Calculations on orthorhombic Ir2Ni10CuAu3 in Pmmm with PBEsol yield a mixing energy relative to IrNi5Cu2 and IrNi5Au2 in the Immm structure of 4.444 meV per atom.